Compound	Symmetry	Case	Theory	Remark	Specific surface energy [J/m2]
CuTa5	C2/m, #12	(110) slab, t_film = 12.8 Å	DFT (PBEsol)	-	2.9
AgAlO2	P63/mmc	(10-10) surface, 12.5 Å film	r²SCAN+SOC	doubtful: it includes the strain energy of another functional's geometry	1.1
TlVF2	R-3m, #166	(11-20) slab, t_film = 6.5 Å	DFT (PBEsol)	-	0.6
Cu4La3P4O2	I4/mmm, #139	(101) slab, t_film = 7.9 Å	MACE-MPA-0 (machine-learned potential)	-	0.9
AlInSbAs	P3m1, #156	(11-20) slab, t_film = 13.0 Å	HISS	doubtful: it includes the strain energy of another functional's geometry	0.6
ZrLi2O3	Cmmm, #65	(100) slab, t_film = 10.5 Å	MACE-MPA-0 (machine-learned potential)	-	0.9
Ba2CoN2	I4/mmm	(001) surface, 12.7 Å film	DFT-LDA	-	0.5
MgRuCoSi	F-43m	(110) surface, 8.2 Å film	BEEF-vdW	doubtful: it includes the strain energy of another functional's geometry	1.7
MgAg3In3	R-3	(0001) surface, 11.1 Å film	DFT (PBEsol)	-	0.9
Co6Fe5Si	Immm, #71	(001) slab, t_film = 5.9 Å	PET-OMat-S (machine-learned potential)	-	2.4
Ni3CoFe2	Cmmm, #65	(100) slab, t_film = 5.2 Å	DFT (PBEsol)	-	2.8
MoCs2OBr5	I4mm, #107	(100) slab, t_film = 7.5 Å	PET-OMat-S+D3(BJ) (machine-learned potential)	-	0.2
InPd4Y5	P4/mmm, #123	(110) slab, t_film = 7.4 Å	DFT (r2SCAN)	-	1.1
Ni3PtFe3Mn	P4mm, #99	(110) slab, t_film = 9.2 Å	SevenNet-0 (machine-learned potential)	-	1.5
Ag2MgSiSSe3	Cm, #8	(010) slab, t_film = 16.2 Å	DFT (PBEsol)	-	0.4
Ca2Ag	Pnma	(110) surface, 3.5 Å film	r²SCAN+SOC	doubtful: it includes the strain energy of another functional's geometry	0.6
MnSr3N3	P6_3/m, #176	(0001) slab, t_film = 13.0 Å	vdW-DF	doubtful: it includes the strain energy of another functional's geometry	0.7
BaY4In5	P4/mmm	(110) surface, 10.7 Å film	DFT (PBEsol)	-	0.9
beta-ZrSi	Cmcm	(100) surface, 11.2 Å film	HISS	doubtful: it includes the strain energy of another functional's geometry	2.6
YbH2O2Cl	P21/m	(010) surface, 5.3 Å film	DFT (r2SCAN)	-	0.6
Hf3C2O	C2/m, #12	(100) slab, t_film = 9.7 Å	MACE-MPA-0 (machine-learned potential)	-	2.1
ScNaS2	R-3m, #166	(11-20) slab, t_film = 5.6 Å	DFT (PBEsol)	-	0.9
AlCuZr	P-62m, #189	(10-10) slab, t_film = 5.7 Å	HSEsol	doubtful: it includes the strain energy of another functional's geometry	2.4
Cu3Au-type Ir3V	-	(311) slab, t_film = 6.9 Å	r²SCAN+SOC	doubtful: it includes the strain energy of another functional's geometry	3.4